Simulation summary

aqueous cleavage of the Si-Si bond of Si(OH)-Si at a corner of a ten-atom cage cut from silicon and capped with H, as on a (111) face (a cluster model of silicon) by acid hydrolysis with H3O⁺, 3 additional explicit water molecules, 1 M etchant, direct pathway without adduct formation / ωB97M-V/C-PCM//B3LYP-D4 (remark: this method missed its lab check; probably too high, as the hydronium must stay beside the bond) / ΔG‡(25 °C, largest rise from reactants or any earlier minimum) 176.5 kJ mol⁻¹ / log10 of the reaction rate per bond in 1/s from the Eyring equation at 25 °C with 1 M etchant -18.1
aqueous acid attack by H3O⁺ on cluster-modeled SiO2 (Si(OH)3-OSiH3) with hydrolytic Si-O bond rupture, plus 6 explicit H2O, etchant conc. 1 M, proceeding associatively on a path other than the lowest found / LC-ωPBE-D3(BJ)/SMD//B3LYP-D4 (remark: this method missed its lab check; probably too high, as the hydronium must stay beside the bond) / ΔG‡(25 °C, largest rise from reactants or any earlier minimum) 78.1 kJ mol⁻¹
Si–N bond rupture upon HF attack on the silicon nitride model compound Si(NH2)3-NH2 in aqueous media, 2 additional explicit H₂O, etchant at 1 mol L⁻¹, associative reaction path / LC-ωPBE-D3(BJ)/SMD//B3LYP-D4 (remark: this method missed its lab check; ωB97M-V's Si-N barriers are far below those from measured etch rates) / ΔG‡(25 °C, largest rise from reactants or any earlier minimum) 20.6 kJ mol⁻¹ / log10 of the reaction rate per bond in 1/s from the Eyring equation at 25 °C with 1 M etchant 9.2
aqueous cleavage of the Si-N bond of SiCl(OH)2-NHSiH3 (a cluster model of nitride with leftover Cl) by two HF, 3 more waters included explicitly, 1 mol dm⁻³ etchant with its components already associated, proceeds associatively / DLPNO-CCSD(T)/CBS//B3LYP-D4 plus ωB97M-V/SMD solvation (remark: this method missed its lab check; ωB97M-V's Si-N barriers are far below those from measured etch rates) / ΔG‡(25 °C, largest rise from reactants or any earlier minimum) 58.7 kJ mol⁻¹ / log₁₀(k_TST/s⁻¹) per bond (25 °C, [preassociated etchant] = 1 M) 2.5
Zr(OH)3-OZr(OH)3 + HF2⁻ + NH4⁺ reaction (aqueous, Zr-O cleavage, ZrO2 cluster model), +3 explicit H2O, 1 M etchant in already associated form, alternative to the lowest route found, entering ligand binds the metal first / ωB97M-V/SMD//B3LYP-D4 (remark: this method missed its lab check; the metal has fewer neighbors than in many solids, so may react far more easily than its film; the metal may hold too few waters; ωB97M-V's barriers on metals are below measured ones; forms with a further bridge, which can be much lower, were left out) / ΔG‡(25 °C, largest rise from reactants or any earlier minimum) 47.7 kJ mol⁻¹
water-induced W–O bond scission in aqueous WO2(OH)-OWO2OH (a molecular model of WO3), extra explicit H2O: 3, medium: pure water, reaction: hydrolysis / r2SCAN-D4/SMD//B3LYP-D4 (remark: this method missed its lab check; the metal has fewer neighbors than in many solids, so may react far more easily than its film; the metal may hold too few waters; ωB97M-V's barriers on metals are below measured ones; forms with a further bridge, which can be much lower, were left out) / ΔG‡(25 °C, largest rise from reactants or any earlier minimum) 32.4 kJ mol⁻¹ / common logarithm of the transition-state theory (TST) rate per bond per second in pure water at 25 °C 7.1
Si-O bond breaking by H2O, with assistance from NH3, in the water-solvated Si(OH)F2-OSi(OH)3 cluster model of SiO2, 3 additional explicit H₂O, etchant at 1 mol L⁻¹, associative reaction path / r2SCAN-D4/SMD//B3LYP-D4 (remark: this method missed its lab check) / ΔG‡(25 °C, largest rise from reactants or any earlier minimum) 49.3 kJ mol⁻¹ / log10 of the reaction rate per bond in 1/s from the Eyring equation at 25 °C with 1 M etchant 4.2
wet-etch step in which aqueous HF cleaves the Si-Si bond of the Si(OH)3-Si(SiH3)2GeH3 cluster representing SiGe, 3 additional explicit H₂O, etchant at 1 mol L⁻¹, associative reaction path / PBE0-D3(BJ)/SMD//B3LYP-D4 (remark: this method missed its lab check) / ΔG‡(25 °C, largest rise from reactants or any earlier minimum) 50.6 kJ mol⁻¹ / log10 of the reaction rate per bond in 1/s from the Eyring equation at 25 °C with 1 M etchant 3.9
the aqueous cleavage of the Si-N bond of SiF3-N(SiH3)2 (a cluster model of silicon nitride) by H3PO4, 2 further explicit waters, etchant at 1 mol/L, an alternative to the lowest path found, associative path / ωB97M-V/SMD//B3LYP-D4 (remark: this method missed its lab check; ωB97M-V's Si-N barriers are far below those from measured etch rates) / ΔG‡(25 °C, largest rise from reactants or any earlier minimum) 42.2 kJ mol⁻¹
Hf–O bond cleavage of the Hf(OH)3–OY(OH)2(H2O) cluster (a doped/mixed HfO2 model) by HF2⁻ in water, explicit solvation by 3 further H2O, 1 mol dm⁻³ etchant, mechanism in which the metal first coordinates the new ligand / r2SCAN-D4/SMD//B3LYP-D4 (remark: this method missed its lab check; the metal has fewer neighbors than in many solids, so may react far more easily than its film; the metal may hold too few waters; ωB97M-V's barriers on metals are below measured ones; forms with a further bridge, which can be much lower, were left out) / ΔG‡(25 °C, largest rise from reactants or any earlier minimum) 64.5 kJ mol⁻¹ / log10 of the reaction rate per bond in 1/s from the Eyring equation at 25 °C with 1 M etchant 1.5
Si-Br cleavage in Si(SiH3)3-Br by F⁻ (halogen-etched Si cluster model, aqueous), 6 additional explicit H₂O, etchant at 1 mol L⁻¹, associative reaction path / ωB97M-V/SMD//B3LYP-D4 (remark: this method missed its lab check; rough, as its top isn't a saddle) / ΔG‡(25 °C, largest rise from reactants or any earlier minimum) 20.9 kJ mol⁻¹ / log10 of the reaction rate per bond in 1/s from the Eyring equation at 25 °C with 1 M etchant 9.1 / dilute-limit log k at 25 °C (k = second-order Eyring rate constant per bond in M⁻¹ s⁻¹) 9.1
cleavage of the Si–Ge bond by aqueous F⁻ in the SiH2(GeH3)-GeH3 cluster model of SiGe, 4 additional explicit H₂O, etchant at 1 mol L⁻¹, associative reaction path / LC-ωPBE-D3(BJ)/SMD//B3LYP-D4 (remark: this method missed its lab check; ωB97M-V's barriers for Ge and SiGe are far above those from measured etch rates) / ΔG‡(25 °C, largest rise from reactants or any earlier minimum) 95.1 kJ mol⁻¹ / log10 of the reaction rate per bond in 1/s from the Eyring equation at 25 °C with 1 M etchant -3.9
Si-O bond breaking by H3PO4 + H3O⁺ (aqueous, SiO_xN_y cluster model Si(NH2)(OH)2-OSiH3), associative route in 1 M pre-associated etchant with 3 extra explicit solvent waters, an alternative to the lowest-lying route located / ωB97M-V/C-PCM//B3LYP-D4 (remark: this method missed its lab check) / ΔG‡(25 °C, largest rise from reactants or any earlier minimum) 55.4 kJ mol⁻¹
the aqueous cleavage of the Si-O bond of SiF3-OPO(OH)2 (a cluster model of phosphosilicate glass) by water, 3 further explicit waters, in pure water, associative path / ωB97M-V/C-PCM//B3LYP-D4 (remark: this method missed its lab check) / ΔG‡(25 °C, largest rise from reactants or any earlier minimum) 19.1 kJ mol⁻¹ / common logarithm of the transition-state theory (TST) rate per bond per second in pure water at 25 °C 9.4
cleavage of the Si–C bond in Si(OH)3-CH3, a molecular model of low-k organosilicate glass, by aqueous HF, no further explicit waters, etchant at 1 mol/L, an alternative to the lowest path found, direct path with no adduct / r2SCAN-D4/SMD//B3LYP-D4 (remark: this method missed its lab check) / ΔG‡(25 °C, largest rise from reactants or any earlier minimum) 149.6 kJ mol⁻¹
the aqueous cleavage of the Si-N bond of SiF3-NHSiF3 (a cluster model of silicon nitride) by HF2⁻, 3 further explicit waters, etchant at 1 mol/L, an alternative to the lowest path found, associative path / r2SCAN-D4/SMD//B3LYP-D4 (remark: this method missed its lab check; ωB97M-V's Si-N barriers are far below those from measured etch rates) / ΔG‡(25 °C, largest rise from reactants or any earlier minimum) 36.0 kJ mol⁻¹
aqueous acid attack by H3O⁺ on cluster-modeled GeO2 (Ge(OH)3-OGe(OH)3) with hydrolytic Ge-O bond rupture, plus 6 explicit H2O, etchant conc. 1 M, proceeding associatively on a path other than the lowest found / ωB97M-V/SMD//B3LYP-D4 (remark: this method missed its lab check; probably too high, as the hydronium must stay beside the bond) / ΔG‡(25 °C, largest rise from reactants or any earlier minimum) 66.6 kJ mol⁻¹
cleavage of the Si-N bond in Si(NH2)2(OH)-NH2 (Si3N4 cluster model) by aqueous HF in the presence of H3PO4, 3 more waters included explicitly, 1 mol dm⁻³ etchant with its components already associated, proceeds associatively / LC-ωPBE-D3(BJ)/SMD//B3LYP-D4 (remark: this method missed its lab check; ωB97M-V's Si-N barriers are far below those from measured etch rates) / Gibbs free energy of activation ΔG‡ at 25 °C for the greatest climb from the reactants or any previously reached minimum (whether or not on the path) 42.2 kJ mol⁻¹ / log₁₀(k_TST/s⁻¹) per bond (25 °C, [preassociated etchant] = 1 M) 5.4
Si-O bond breaking by H2F3⁻ in the water-solvated Si(CH3)2(OH)-OSi(OH)3 cluster model of a low-permittivity organosilicate, plus 3 explicit H2O, etchant conc. 1 M, proceeding associatively on a path other than the lowest found / PBE0-D3(BJ)/SMD//B3LYP-D4 (remark: this method missed its lab check) / ΔG‡(25 °C, largest rise from reactants or any earlier minimum) 81.6 kJ mol⁻¹
aqueous cleavage of the Si-Si bond of Si(OH)3-SiH2CH3 (a cluster model of carbon-doped silicon) by HF, plus 3 explicit H2O, etchant conc. 1 M, proceeding associatively on a path other than the lowest found / ωB97M-V/SMD//B3LYP-D4 (remark: this method missed its lab check) / ΔG‡(25 °C, largest rise from reactants or any earlier minimum) 117.4 kJ mol⁻¹
water-induced Y–O bond scission in aqueous Y(OH)2(H2O)-OY(OH)2(H2O) (a molecular model of Y2O3), extra explicit H2O: 3, medium: pure water, reaction: hydrolysis / LC-ωPBE-D3(BJ)/SMD//B3LYP-D4 (remark: this method missed its lab check; the metal has fewer neighbors than in many solids, so may react far more easily than its film; the metal may hold too few waters; ωB97M-V's barriers on metals are below measured ones; forms with a further bridge, which can be much lower, were left out) / ΔG‡(25 °C, largest rise from reactants or any earlier minimum) 36.3 kJ mol⁻¹ / common logarithm of the transition-state theory (TST) rate per bond per second in pure water at 25 °C 6.4
aqueous AlCl2(H2O)-AsH2 + HF reaction (Al–As cleavage, AlAs cluster model), 3 additional explicit water molecules, 1 M etchant, direct pathway without adduct formation / ωB97M-V/C-PCM//B3LYP-D4 (remark: this method missed its lab check; the metal has fewer neighbors than in many solids, so may react far more easily than its film; the metal may hold too few waters; ωB97M-V's barriers on metals are below measured ones) / ΔG‡(25 °C, largest rise from reactants or any earlier minimum) 75.9 kJ mol⁻¹ / log10 of the reaction rate per bond in 1/s from the Eyring equation at 25 °C with 1 M etchant -0.5
Ge–Si bond oxidation in Ge(SiH3)2(OH)-SiH3 (SiGe model cluster) by aqueous ClO⁻, with 3 extra water molecules treated explicitly, 1 mol L⁻¹ etchant, oxidation via a multistep mechanism / LC-ωPBE-D3(BJ)/SMD//B3LYP-D4 (remark: this method missed its lab check; only the oxidant's O transfer was searched, and its Cl transfer may be much faster; ωB97M-V's barriers for Ge and SiGe are far above those from measured etch rates) / ΔG‡(25 °C, largest rise from reactants or any earlier minimum) 58.2 kJ mol⁻¹ / log10 of the reaction rate per bond in 1/s from the Eyring equation at 25 °C with 1 M etchant 2.6
the aqueous oxidation of the Si-Si bond of Si(SiH3)2F-SiH3 (a cluster model of silicon) by H2O2 with HF, 3 further explicit waters, etchant at 1 mol/L, its parts already together, multistep oxidation / ωB97M-V/C-PCM//B3LYP-D4 (remark: this method missed its lab check) / ΔG‡(25 °C, largest rise from reactants or any earlier minimum) 97.6 kJ mol⁻¹ / log₁₀(k_TST/s⁻¹) per bond (25 °C, [preassociated etchant] = 1 M) -4.3